Computed values

Task: estimate the r2SCAN meta-GGA result for La2Zn2AlIn in Cm.
Answer: N(E) within ~0.4 eV of E_F 0.544 states/eV per atom, arithmetic mean of the Voigt and Reuss shear moduli 39.57 GPa, Young's modulus (Voigt–Reuss–Hill average) 96.03 GPa, ΔH_mix relative to LaZnAl (C2/m) and LaZnIn (C2/m) 5.568 meV/atom, Hill-averaged Poisson ratio 0.213 and polycrystalline P-wave velocity 4.159 km s⁻¹

Task: estimate the r2SCAN meta-GGA result for the O_i^0 defect in Ta3Bi2S6 in P63/mcm (44 atoms per supercell).
Answer: N(E) within ~0.4 eV of E_F 0.354 states/eV per atom

Task: estimate the DFT (PBEsol) result for the v_C^0 defect (site 2 of 2) in V5Al2C3 in R-3m (40 atoms per supercell).
Answer: N(E) within ~0.4 eV of E_F 0.525 states/eV per atom

Task: estimate the GAM result for Mn3Co2Pt2Ni5 in Pm.
Answer: N(E) within ~0.4 eV of E_F 1.040 states/eV per atom, spin polarization near E_F -45.72 % and largest single-site spin moment (m_max) 3.560 Bohr magnetons

Q: What does HSEsol give for the Zn_i^0 defect in ordered CaMg0.5Zn1.5 in R-3m (24 atoms per supercell)?
A: The N(E) within ~0.4 eV of E_F is 0.419 states/eV per atom.

Q: What does DFT-LDA give for the Ta_Ca defect (11-fold site) in Ca2AuGe2 in C2/m (substitution level 1/12)?
A: The N(E) within ~0.4 eV of E_F is 0.322 states/eV per atom.

Q: What does r2SCAN meta-GGA give for the Si_Ga defect in Mo2Ga2C in P63/mmc (substitution level 1/16)?
A: The N(E) within ~0.4 eV of E_F is 0.381 states/eV per atom.

Task: estimate the mBEEF result for Cu2Sb-type MnAlGe in P4/nmm.
Answer: N(E) within ~0.4 eV of E_F 0.331 states/eV per atom, spin polarization near E_F 30.92 % and largest single-site spin moment (m_max) 2.510 Bohr magnetons
In experiments on MnAlGe (P4/nmm), the ordered moment is 1.7 μB (Cu2Sb type, for Mn, M(I) site).

Q: What does DFT-LDA give for MnFe3N4 in I-42m?
A: The N(E) within ~0.4 eV of E_F is 0.803 states/eV per atom.

Q: What does PBEsol+SOC give for Nb2CrFe3 in R-3m?
A: The N(E) within ~0.4 eV of E_F is 1.355 states/eV per atom.

Q: What does WC give for the V_Ni^0 defect in TiNiSi4 in C2/m (36 atoms per supercell)?
A: The N(E) within ~0.4 eV of E_F is 0.382 states/eV per atom.

Task: estimate the r2SCAN+SOC result for LaInAl in P31m.
Answer: N(E) within ~0.4 eV of E_F 0.556 states/eV per atom

Task: estimate the rMS-RPBEl result for a neutral Ag-on-Mg antisite in Mg2Sc3Ag3 in P-1 (32-atom cell).
Answer: N(E) within ~0.4 eV of E_F 0.733 states/eV per atom

Q: What does HSE12s give for TaMo7Ga4C4 in Aem2 (distant dopant pair)?
A: The N(E) within ~0.4 eV of E_F is 0.457 states/eV per atom.

Q: What does r2SCAN meta-GGA give for HfTiBi in Pnma?
A: The N(E) within ~0.4 eV of E_F is 0.732 states/eV per atom.

Q: What does r2SCAN meta-GGA give for In2GaTe3 in C2/m?
A: The N(E) within ~0.4 eV of E_F is 0.403 states/eV per atom.

Task: estimate the r2SCAN+SOC result for ordered Hf0.8Ti0.2C in I4/m.
Answer: N(E) within ~0.4 eV of E_F 0.120 states/eV per atom

Q: What does DFT-LDA give for Zr2PdSi2 in Immm?
A: The N(E) within ~0.4 eV of E_F is 0.615 states/eV per atom.

Task: estimate the DFT (PBEsol) result for Mg4RhNi in P4/mmm.
Answer: N(E) within ~0.4 eV of E_F 0.411 states/eV per atom

Q: What does optB88-vdW give for ordered Mg0.5Zn0.5Rh in P4/mmm?
A: The N(E) within ~0.4 eV of E_F is 0.820 states/eV per atom.

Task: estimate the HSE12s result for L12 Pt3Al.
Answer: N(E) within ~0.4 eV of E_F 0.498 states/eV per atom

Task: estimate the r2SCAN meta-GGA result for the Li_Au defect (site 1 of 3) in Ba2Au4Sn3Sb in C222 (substitution level 1/12).
Answer: N(E) within ~0.4 eV of E_F 0.426 states/eV per atom

Q: What does DFT (PBEsol) give for the Co_Fe defect (next to 8 Fe) in Fe3Al in Fm-3m (substitution level 1/24)?
A: The N(E) within ~0.4 eV of E_F is 0.993 states/eV per atom, the spin polarization near E_F is -27.41 %, the net spin magnetisation per cell is 46.02 Bohr magnetons and the largest single-site spin moment (m_max) is 2.377 Bohr magnetons.

Q: What does DFT (PBEsol) give for the Cu_Rh defect in RhPd7 in Fm-3m (substitution level 1/4)?
A: The N(E) within ~0.4 eV of E_F is 1.653 states/eV per atom and the spin polarization near E_F is -3.57 %.

Task: estimate the DFT (PBEsol) result for the V_Si^0 defect (site 4 of 7) in ordered Ge1.5Si3.5C in Cm (36 atoms per supercell).
Answer: N(E) within ~0.4 eV of E_F 0.182 states/eV per atom

Q: What does r2SCAN meta-GGA give for MgRuO3 in P6322?
A: The N(E) within ~0.4 eV of E_F is 0.567 states/eV per atom, the arithmetic mean of the Voigt and Reuss shear moduli is 70.75 GPa, the Young's modulus (Voigt–Reuss–Hill average) is 181.5 GPa, the single-crystal elastic constant C11 is 196.9 GPa, the single-crystal elastic constant C12 is 93.34 GPa and the single-crystal elastic constant C13 is 61.47 GPa.

Task: estimate the r2SCAN meta-GGA result for CuIn4AlO8 in F-43m.
Answer: N(E) within ~0.4 eV of E_F 0.388 states/eV per atom, spin polarization near E_F -37.68 % and largest single-site spin moment (m_max) 0.177 Bohr magnetons

Q: What does r2SCAN+rVV10 give for Ti4CrCN4 in C2/m (remark: not the ground state; doubtful: the average over energy may be far from the value at the Fermi level itself, and can even change the other way)?
A: The N(E) within ~0.4 eV of E_F is 0.361 states/eV per atom.

Q: What does HSE06 hybrid DFT give for a neutral Al vacancy (10-fold site) in SrAl in Cmcm (32-atom cell)?
A: The N(E) within ~0.4 eV of E_F is 0.593 states/eV per atom.

Q: What does r2SCAN meta-GGA give for Zr3NiIrPdAl3 in P-6?
A: The N(E) within ~0.4 eV of E_F is 0.426 states/eV per atom and the ΔH_mix relative to Zr3Ir2PdAl3 (P-62m) and Zr3Ni2PdAl3 (P-62m) is -6.911 meV/atom.

Task: estimate the r2SCAN+D3(BJ) result for the Al_Cu^0 defect (next to 6 Al and 4 Cu) in ZrCu5Al7 in C2 (26 atoms per supercell).
Answer: N(E) within ~0.4 eV of E_F 0.258 states/eV per atom

Task: estimate the DFT (PBEsol) result for the V_Ba^0 defect (9-fold site) in Ba3Ti2O6 in I4/mmm (44 atoms per supercell).
Answer: N(E) within ~0.4 eV of E_F 0.360 states/eV per atom